Simulation summary

* Ag10 Al1 Cd1 in C2/m: PET-OMAD-S (machine-learned potential) V/N 16.7 A^3/atom
* Cd3 Mg1 O1 in Pm-3m: DFT-HSE06 computed bandgap energy 0.00 eV
* Ca6TaSO7 in F-43m: CHGNet 0.3.0 (machine-learned potential) (remark: without LO-TO splitting) top zone-centre optical mode 475 cm-1
* GdOCl in P4/nmm, -1.5% uniaxial strain along [001]: DFT-r2SCAN net magnetization 2.33 μB/atom
* Ti3InN in Pm-3m, -2.4% uniaxial strain along [001]: DFT-r2SCAN E(ε) − E(0) -1.712 meV per atom, uniaxial stress σ (positive in tension) -0.317 GPa
* Ge1 O6 Sn2 Zn3 in P4mm: DFT (LDA) (remark: doubtful) hole effective mass m_h* harmonically averaged over directions 0.840 m₀
* Co1 Ni1 Pd4 Sn2 in Amm2: MACE-MPA-0 (machine-learned potential) G_VRH 40.75 GPa, VRH Young's modulus 111.4 GPa, polycrystalline Poisson's ratio ν (Hill average) 0.367, speed of sound (longitudinal, polycrystalline) 4.297 km s⁻¹, v_t (polycrystal) 1.971 km s⁻¹, Debye temperature derived from elastic moduli 265.5 K
* O3 Sr1 Ti1 in R3c: DFT-PBEsol unit-cell parameter a 5.513 Å, c lattice constant 13.48 Å, theoretical density 5.154 g cm⁻³, nearest-neighbor distance averaged over all atoms 2.056 Å [expt.: O3 Sr1 Ti1 (tausonite, cubic perovskite, Pm-3m): density 5.12 g/cm³]
* Ag7 Ni1 in I4/mmm: LAK (remark: doubtful: it includes the strain energy of another functional's geometry) ΔH_f 0.18 eV atom⁻¹
* Nb1 Ni1 Pt1 in Pma2: DFT-HSE06 (remark: doubtful: it includes the strain energy of another functional's geometry) ΔH_f -0.35 eV atom⁻¹
* Ge1 In1 Te3 in R-3: rev-vdW-DF2 computed lowest direct bandgap 0.467 eV
* Bi1 Ta5 in Cmmm: PET-MAD-S 1.6 (machine-learned potential) ΔH_f 0.18 eV atom⁻¹
* In3 Rh2 Ti3 in P-62m: r²SCAN-L computed bandgap energy 0.00 eV
* Ag3 As2 Na3 in R-3m, +1.2% uniaxial deformation along [1-100]: DFT-r2SCAN V/N 23.2 A^3/atom
* Cs1 F6 Hg1 Sc1 in P312: OFR2 (remark: doubtful) hole effective mass m_h* harmonically averaged over directions 6.383 m₀
* Si1 Ta2 in I4/mcm: DFT-r2SCAN mean density of states in a window of roughly ±0.2 eV centred on E_F 0.508 states/eV per atom
* Pt1 Sn1 Te4 in C2/m: SCAN+rVV10 mean density of states in a window of roughly ±0.2 eV centred on E_F 0.221 states/eV per atom
* Ag4 Co3 Ir1 Te8 in R-3m, -3% isotropic strain within the (0001) plane: PBEsol+DMFT largest long-lived d-shell local moment in the paramagnetic state 0.187 μ_B, largest equal-time local magnetic moment of any d shell 1.312 μ_B, quasiparticle mass enhancement factor m*/m_b 1.200
* double perovskite LiLa2TaO6, P = 12 GPa: DFT-HSE06 (remark: doubtful) m_e* 0.98 m₀
* Al6 Ni1 Pt1 Ti4 in Imm2, -0.5% isotropic strain within the (001) plane: mBEEF mean density of states in a window of roughly ±0.4 eV centred on E_F 0.655 states/eV per atom
* C6H8N2O2 in P21/c, P = 8 GPa: r²SCAN+rVV10 m_e* 2.02 m₀
* Fe4 Ge3 Si3 in C222: DFT-r2SCAN (remark: doubtful: the gap is so narrow that the bands may be inverted) hole effective mass m_h* harmonically averaged over directions 0.385 m₀
* ZrCr3Al2C2 in P3m1: SCAN mean density of states in a window of roughly ±0.2 eV centred on E_F 0.581 states/eV per atom
* I4 S1 W1 in P-1: rev-vdW-DF2 (remark: doubtful) hole effective mass m_h* harmonically averaged over directions 0.982 m₀
* In1 Pd3 in Fm-3m, using the Pd3Al cell parameters: DFT-HSE06 mean density of states in a window of roughly ±0.2 eV centred on E_F 0.268 states/eV per atom, mean Fermi speed 9.681 10⁵ m/s
* Pt5NiZn4 in P4/mmm: DFT-PBEsol mean density of states in a window of roughly ±0.2 eV centred on E_F 0.548 states/eV per atom, DOS spin polarization near E_F -35.95 %, highest spin moment of any atom 0.578 μ_B
* Cu1 In3 S2 Sb2 in P-4m2: DFT-PBEsol ΔH_f -0.20 eV atom⁻¹
* Co1 Cu1 V6 in Pm-3: BEEF-vdW (remark: doubtful: the average over energy may be far from the value at the Fermi level itself, and can even change the other way) mean density of states in a window of roughly ±0.2 eV centred on E_F 1.141 states/eV per atom
* AlGaTeSSe in Pc: B1WC computed lowest direct bandgap 2.911 eV
* In1 Po2 Sc1 in P-3m1: WC Debye temperature derived from elastic moduli 158.7 K
* B2 In3 P5 in P4/mmm: DFT-r2SCAN mean density of states in a window of roughly ±0.2 eV centred on E_F 0.328 states/eV per atom
* La3 Li3 Sb4 in I-43d: evGW@r²SCAN computed lowest direct bandgap 0.454 eV